Computed values

LAK on r²SCAN geometries run on cubic SrTiO3 (Pm-3m) with F on 1.23% of the O sites (6.2×10²⁰ cm⁻³), periodic array of neutral dopants, at the undoped r2SCAN lattice, no spin-orbit coupling (remark: the same calculation in HSE06 missed its lab check; forms that distort the whole host were lower) finished: E_F relative to the VB edge = 2.673 eV, optical (conductivity) effective mass of electrons = 0.771 m_e, ħω_p = 1.05 eV
DFT-r2SCAN run on rhombohedral (R3m) InGaZnO4 in which 4% of the Zn is replaced by Ge ([Ge] = 4.9×10²⁰ cm⁻³), crystal with Ga and Zn in separate layers, periodic array of neutral dopants, at the undoped r2SCAN lattice, no spin-orbit coupling (remark: the same calculation in HSE06 missed its lab check) finished: E_F relative to the VB edge = 2.833 eV, increase in the optical absorption threshold energy = 1.090 eV, optical (conductivity) effective mass of electrons = 0.397 m_e, ħω_p = 1.85 eV
HSE06 on r²SCAN geometries run on Ce-doped InGaZnO4 (R3m, 11.1% of Zn sites substituted, 1.4×10²¹ cm⁻³), crystal with Ga and Zn in separate layers, periodic array of neutral dopants, at the undoped r2SCAN lattice, no spin-orbit coupling (remark: this method missed its lab check; the Fermi level is uncertain) finished: E_F relative to the VB edge = 4.391 eV, increase in the optical absorption threshold energy = 1.408 eV
HSE06 on r²SCAN geometries run on MgZnO2:Hf (space group Pmc2₁) with Hf substituting 6.25% of Mg, [Hf_Mg] = 1.3×10²¹ cm⁻³, ordered alloy, periodic array of neutral dopants, at the undoped r2SCAN lattice, no spin-orbit coupling (remark: this method missed its lab check) finished: E_F relative to the VB edge = 5.157 eV, increase in the optical absorption threshold energy = 1.343 eV, optical (conductivity) effective mass of electrons = 0.551 m_e, ħω_p = 2.57 eV